DFT results

Formula; Symmetry; System; Theory; Enthalpy of mixing [meV per atom]; Solid-solution interaction parameter W [eV per shared site]; D_calc [g/cm³]; Departure of the cell volume from Vegard's law (positive if larger) [%]
Mg₀.₇₅₆Zn₀.₂₄₄Te; F4̄3m, No. 216; substitutionally disordered alloy; r2SCAN+rVV10; 11.7; 0.127; 4.20; -0.1
CuGaTeSe; I4̄2d, No. 122; substitutionally disordered alloy; r2SCAN+rVV10; 19.2; 0.154; 5.85; 0.1
In₀.₆₂₅Ga₀.₃₇₅Se; R3m, No. 160; substitutionally disordered alloy; r2SCAN+rVV10; 11.7; 0.100; 5.32; 0.3
MoSe1.267Te0.733; P63/mmc; random alloy; r2SCAN+rVV10; 15.1; 0.097; 7.06; 1.4